Calculated properties

Cu4Al3 (11-20) [R-3m] (6.7 Å thick film) was studied in EAM (force field), where its surface energy equals 1.21 J/m². K2PdAs2 (100) [Cmcm] (9.9 Å thick film) was studied in PET-MAD-S 1.6 (machine-learned potential), where its surface energy equals 0.38 J/m². zinc blende aluminum antimonide (110) (13.1 Å thick film) was studied in CHGNet 0.3.0+D3(BJ) (machine-learned potential), where its surface energy equals 0.53 J/m². Within DFT-PBE, germanium carbide (11-20) [R-3m] (9.8 Å thick film) is found to have a surface energy of 1.30 J/m². Within DFT (LDA), the (010) surface of YScN2 [C2/m] (8.3 Å film) (remark: doubtful: it includes the strain energy of another functional's geometry) is found to have a surface energy of 2.73 J/m². Within PET-OMAD-S (machine-learned potential), the (10-10) surface of Al2InGa3Sb6 [P31m] (19.7 Å film) is found to have a surface energy of 0.50 J/m². Within DFT-PBE, CaPd2Ge2 (100) [I4/mmm] (6.5 Å thick film) is found to have a surface energy of 0.94 J/m². PbGeCSi (11-20) [P3m1] (5.7 Å thick film) was studied in DFT-PBEsol, where its surface energy equals 0.93 J/m². Pb2SSe (11-20) [R-3m] (8.6 Å thick film) was studied in MS2 (remark: doubtful: it includes the strain energy of another functional's geometry), where its surface energy equals 0.35 J/m². Within PET-MAD-S 1.6 (machine-learned potential), MoRu (11-20) [P-6m2] (6.8 Å thick film) is found to have a surface energy of 2.90 J/m². Within DFT-PBEsol, the (110) surface of TiGeSi [Fdd2] (8.5 Å film) is found to have a surface energy of 1.78 J/m². rock salt tin selenide (110) [Fm-3m] (14.7 Å thick film) was studied in DFT-PBE (remark: doubtful: it includes the strain energy of another functional's geometry), where its surface energy equals 0.31 J/m². ZrPtGe (110) [F-43m] (10.8 Å thick film) was studied in DFT-PBE (remark: doubtful: it includes the strain energy of another functional's geometry), where its surface energy equals 1.88 J/m². ScInN2 (010) [C2/m] (8.1 Å thick film) was studied in DFT-r2SCAN, where its surface energy equals 2.39 J/m². Within DFT-PBE, Hf2GeSi3 (100) [C2] (4.4 Å thick film) (remark: doubtful: it includes the strain energy of another functional's geometry) is found to have a surface energy of 1.45 J/m². ZrTiSi2 (010) [Pmc21] (5.2 Å thick film) was studied in DFT-PBE, where its surface energy equals 2.24 J/m². Cd2SeTe (11-20) [P3m1] (6.8 Å thick film) was studied in DFT-PBE, where its surface energy equals 0.20 J/m². Within DFT (LDA), NaCl-type rubidium bromide (110) (9.9 Å thick film) (remark: doubtful: it includes the strain energy of another functional's geometry) is found to have a surface energy of 0.26 J/m². The (110) surface of Ni2AuBi [Fm-3m] (8.9 Å film) was studied in DFT-PBE (remark: doubtful: it includes the strain energy of another functional's geometry), where its surface energy equals 0.49 J/m². Within DFT (LDA), the (110) surface of PtNiGeSi [P4mm] (9.4 Å film) (remark: doubtful: it includes the strain energy of another functional's geometry) is found to have a surface energy of 1.11 J/m². Within PET-MAD-S 1.6 (machine-learned potential), Pd2GeSi (100) [P21] (9.8 Å thick film) is found to have a surface energy of 0.78 J/m². Within DFT-PBE, the (001) surface of ZnSnO3 [C2/m] (6.0 Å film) is found to have a surface energy of 0.61 J/m². epsilon-Cu3Sn (100) [Pmmn] (4.3 Å thick film) was studied in DFT-PBEsol, where its surface energy equals 1.09 J/m². TaNbN (11-20) [P3m1] (7.7 Å thick film) was studied in DFT-PBE (remark: doubtful: it includes the strain energy of another functional's geometry), where its surface energy equals 2.61 J/m².